Computed values

Within r²SCAN with semicore states, an O atom (bonded to 2 Ga at 1.76 to 1.77 Å) in amorphous In-Ga oxide (In:Ga = 1:2) (defect-free, quenched sample 7) (remark: such values missed their lab check; a learned potential made the glass) is found to have a quadrupole coupling C_Q of ¹⁷O of -6.96 MHz.
An O atom (bonded to 2 In and 1 Ga; 2.89 Å from the defect) at an O vacancy with one H 2.5 Å away (charge -1; as H on metal; the missing O was bonded to 2 In and 1 Ga; the metals nearest to the vacant site are In at 1.4 Å, Ga at 1.6 Å, In at 2.2 Å, In at 3.2 Å and In at 3.5 Å) in amorphous oxide with a metal composition of In:Ga:Zn = 10:1:1 was studied in DFT (r2SCAN) (remark: such values missed their lab check; a learned potential made the glass; metals trap two of the electrons, and in HSE06 such forms are almost never as stable as charge +1), where its quadrupole coupling C_Q of ¹⁷O equals 4.94 MHz and its field-gradient asymmetry η equals 0.31.
Within LAK on r²SCAN geometries, an O atom (bonded to 3 Ga and 1 Zn; to 2 Ga and 1 Zn without the defect; 3.96 Å from the defect) at interstitial H (charge +1; as a hydroxyl; nearest metals Zn at 2.4 Å, Ga at 2.4 Å, Ga at 2.6 Å, Zn at 2.6 Å and Ga at 2.8 Å) in amorphous Ga-Zn mixed oxide with a molar Ga-to-Zn ratio of 2:1 (remark: such values missed their lab check; a learned potential made the glass; includes a lasting rearrangement of the glass) is found to have a quadrupole coupling C_Q of ¹⁷O of -2.53 MHz.
An O atom (bonded to 3 In and 1 Ga; 3.24 Å from the defect) at interstitial H (charge -1; as a hydroxyl; nearest metals Ga at 2.3 Å, Ga at 2.4 Å, In at 2.6 Å, In at 2.8 Å and Ga at 3.0 Å) in amorphous In-Ga mixed oxide with a molar In-to-Ga ratio of 2:1 was studied in HSE06 on r²SCAN geometries (remark: such values missed their lab check; a learned potential made the glass; it may ionize in a larger cell; metals trap two of the electrons, and in HSE06 such forms are almost never as stable as charge +1; includes a lasting rearrangement of the glass), where its quadrupole coupling C_Q of ¹⁷O equals -1.50 MHz.
Within LAK on r²SCAN geometries, an O atom (bonded to 3 Ga; 3.80 Å from the defect) at an O vacancy holding two H (charge +2; as one H on metal and a hydroxyl; the missing O was bonded to 2 Ga and 1 Zn; nearest metals Ga at 1.8 Å, Ga at 1.9 Å, Zn at 2.6 Å, Ga at 2.9 Å and Ga at 3.7 Å) in amorphous oxide with a metal composition of In:Ga:Zn = 1:4:1 (remark: such values missed their lab check; a learned potential made the glass) is found to have a quadrupole coupling C_Q of ¹⁷O of 5.29 MHz.
An O atom (bonded to 1 In, 1 Ga and 1 Zn; 3.18 Å from the defect) at an O vacancy holding two H (charge 0; as two H on metals; the missing O was bonded to 3 In and 1 Ga; nearest metals Ga at 1.9 Å, In at 2.3 Å, In at 2.4 Å, In at 2.8 Å and Zn at 3.3 Å) in amorphous InGaZnO4 with a low mass density of 5.53 g cm⁻³ was studied in HSE06 on r²SCAN geometries (remark: such values missed their lab check; a learned potential made the glass; includes a lasting rearrangement of the glass), where its quadrupole coupling C_Q of ¹⁷O equals 4.36 MHz.
Within HSE06 on r²SCAN geometries, an O atom (bonded to 1 Ga and 3 Zn; 3.26 Å from the defect) at interstitial H (charge +1; as a hydroxyl; nearest metals Zn at 2.3 Å, Zn at 2.4 Å, Ga at 2.6 Å, Zn at 2.7 Å and Zn at 3.1 Å) in amorphous Ga-Zn mixed oxide with a molar Ga-to-Zn ratio of 1:2 (remark: such values missed their lab check; a learned potential made the glass; includes a lasting rearrangement of the glass) is found to have a quadrupole coupling C_Q of ¹⁷O of 3.20 MHz.
An O atom (bonded to 3 Ga; 3.40 Å from the defect) at interstitial H (charge +1; as a hydroxyl; nearest metals Ga at 2.3 Å, Ga at 2.5 Å, Ga at 2.7 Å, In at 2.9 Å and In at 3.1 Å) in amorphous In-Ga oxide (In:Ga = 1:5) was studied in DFT (r2SCAN) (remark: such values missed their lab check; a learned potential made the glass), where its quadrupole coupling C_Q of ¹⁷O equals 6.32 MHz and its field-gradient asymmetry η equals 0.56.
An O atom (bonded to 3 In at 2.08 to 2.13 Å) in amorphous In-Zn mixed oxide with a molar In-to-Zn ratio of 2:1 (defect-free, quenched sample 8) was studied in LAK on r²SCAN geometries (remark: such values missed their lab check; a learned potential made the glass), where its quadrupole coupling C_Q of ¹⁷O equals 3.09 MHz.
An O atom (bonded to 1 In, 1 Ga and 1 Zn; 2.89 Å from the defect) at an O vacancy holding one H (charge -1; as H on metal; the missing O was bonded to 1 In, 2 Ga and 1 Zn; nearest metals Ga at 1.8 Å, Ga at 2.2 Å, In at 2.5 Å, Ga at 3.0 Å and Zn at 3.2 Å) in amorphous oxide with a metal composition of In:Ga:Zn = 3:2:1 was studied in LAK on r²SCAN geometries (remark: such values missed their lab check; a learned potential made the glass; it may ionize in a larger cell; metals trap two of the electrons, and in HSE06 such forms are almost never as stable as charge +1; includes a lasting rearrangement of the glass), where its quadrupole coupling C_Q of ¹⁷O equals 4.51 MHz.
Within r²SCAN with semicore states, an O atom (bonded to 3 Ga at 1.86 to 2.02 Å) in amorphous Ga-Zn oxide (Ga:Zn = 5:1) (defect-free, quenched sample 7) (remark: such values missed their lab check; a learned potential made the glass) is found to have a quadrupole coupling C_Q of ¹⁷O of 6.28 MHz.
An O atom (bonded to 2 In and 2 Zn; 3.54 Å from the defect) at interstitial H (charge -1; as a hydroxyl; nearest metals Zn at 2.2 Å, In at 2.5 Å, Zn at 2.5 Å, Zn at 2.6 Å and Zn at 2.7 Å) in amorphous In-Zn oxide (In:Zn = 1:2) was studied in LAK on r²SCAN geometries (remark: such values missed their lab check; a learned potential made the glass; it may ionize in a larger cell; metals trap two of the electrons, and in HSE06 such forms are almost never as stable as charge +1; includes a lasting rearrangement of the glass), where its quadrupole coupling C_Q of ¹⁷O equals 1.53 MHz.
An O atom (bonded to 2 In, 1 Ga and 1 Zn; 2.77 Å from the defect) at an O vacancy (charge 0; the missing O was bonded to 2 In, 1 Ga and 1 Zn; nearest metals In at 1.9 Å, Ga at 2.2 Å, Zn at 2.4 Å, In at 2.8 Å and Ga at 3.5 Å) in amorphous oxide with a metal composition of In:Ga:Zn = 2:3:1 was studied in LAK on r²SCAN geometries (remark: such values missed their lab check; a learned potential made the glass), where its quadrupole coupling C_Q of ¹⁷O equals 3.00 MHz.
Within HSE06 on r²SCAN geometries, an O atom (of a hydroxyl; neighbours Ga at 1.88 Å (which has 4 O), Ga at 2.04 Å (3 O); H at 0.972 Å; 0.97 Å from the defect) at interstitial H (charge -1; as a hydroxyl; nearest metals Ga at 2.4 Å, Ga at 2.5 Å, In at 3.1 Å, Ga at 3.3 Å and Ga at 3.3 Å) in amorphous oxide with a metal composition of In:Ga:Zn = 1:2:1 (remark: such values missed their lab check; a learned potential made the glass; metals trap two of the electrons, and in HSE06 such forms are almost never as stable as charge +1; includes a lasting rearrangement of the glass) is found to have a quadrupole coupling C_Q of ¹⁷O of -6.15 MHz and a field-gradient asymmetry η of 0.87.
Within LAK on r²SCAN geometries, an O atom (bonded to 2 Ga and 1 Zn; 3.46 Å from the defect) at interstitial H (charge -1; as H on metal; nearest metals Zn at 1.7 Å, Zn at 1.7 Å, Ga at 3.1 Å, Ga at 3.2 Å and Ga at 3.4 Å) in amorphous Ga-Zn oxide (Ga:Zn = 1:1) (remark: such values missed their lab check; a learned potential made the glass; usually not the lowest form at this charge; the sign means little, as η is near 1) is found to have a quadrupole coupling C_Q of ¹⁷O of 4.18 MHz.
An O atom (bonded to 2 In and 1 Ga at 1.87 to 2.16 Å) (the lower in coupling of 2 such) in amorphous oxide with a metal composition of In:Ga:Zn = 3:1:1 (defect-free, quenched sample 6) was studied in r²SCAN with semicore states (remark: such values missed their lab check; a learned potential made the glass), where its quadrupole coupling C_Q of ¹⁷O equals 2.63 MHz.
An O atom (bonded to 2 In and 2 Zn; 3.75 Å from the defect) at an O vacancy with one H 2.5 Å away (charge -1; as H on metal; the missing O was bonded to 2 In and 2 Zn; the metals nearest to the vacant site are In at 1.6 Å, In at 1.9 Å, In at 2.5 Å, Zn at 2.5 Å and Zn at 2.8 Å) in amorphous oxide with a metal composition of In:Ga:Zn = 5:1:6 was studied in DFT (r2SCAN) (remark: such values missed their lab check; a learned potential made the glass; it may ionize in a larger cell; metals trap two of the electrons, and in HSE06 such forms are almost never as stable as charge +1; includes a lasting rearrangement of the glass), where its quadrupole coupling C_Q of ¹⁷O equals 2.98 MHz and its field-gradient asymmetry η equals 0.80.
Within r²SCAN with semicore states, an O atom (bonded to 2 In and 1 Ga at 1.94 to 2.13 Å) in amorphous oxide with a metal composition of In:Ga:Zn = 4:1:1 (defect-free, quenched sample 5) (remark: such values missed their lab check; a learned potential made the glass) is found to have a quadrupole coupling C_Q of ¹⁷O of 5.85 MHz.
An O atom (bonded to 4 Zn; 3.69 Å from the defect) at an O vacancy (charge 0; the missing O was bonded to 1 Ga and 3 Zn; nearest metals Zn at 1.5 Å, Ga at 1.6 Å, Zn at 2.0 Å, Zn at 2.7 Å and Zn at 3.5 Å) in amorphous oxide with a metal composition of In:Ga:Zn = 1:3:6 was studied in DFT (r2SCAN) (remark: such values missed their lab check; a learned potential made the glass), where its quadrupole coupling C_Q of ¹⁷O equals 2.06 MHz and its field-gradient asymmetry η equals 0.71.
An O atom (bonded to 1 In, 1 Ga and 2 Zn at 1.89 to 2.18 Å) in amorphous oxide with a metal composition of In:Ga:Zn = 2:1:3 (defect-free, quenched sample 4) was studied in LAK on r²SCAN geometries (remark: such values missed their lab check; a learned potential made the glass), where its quadrupole coupling C_Q of ¹⁷O equals -2.73 MHz.
Within r²SCAN with semicore states, an O atom (bonded to 1 Ga and 3 Zn at 1.84 to 2.05 Å) in amorphous Ga-Zn mixed oxide with a molar Ga-to-Zn ratio of 1:5 (defect-free, quenched sample 3) (remark: such values missed their lab check; a learned potential made the glass) is found to have a quadrupole coupling C_Q of ¹⁷O of -3.16 MHz.
Within LAK on r²SCAN geometries, an O atom (bonded to 2 In and 2 Zn; 3.26 Å from the defect) at an O vacancy with one H 2.4 Å away (charge -1; as H on metal; the missing O was bonded to 1 In and 3 Zn; the metals nearest to the vacant site are In at 1.7 Å, Zn at 1.8 Å, Zn at 2.0 Å, Zn at 2.3 Å and In at 3.3 Å) in amorphous In-Zn mixed oxide with a molar In-to-Zn ratio of 1:3 (remark: such values missed their lab check; a learned potential made the glass; it may ionize in a larger cell; metals trap two of the electrons, and in HSE06 such forms are almost never as stable as charge +1) is found to have a quadrupole coupling C_Q of ¹⁷O of -2.00 MHz.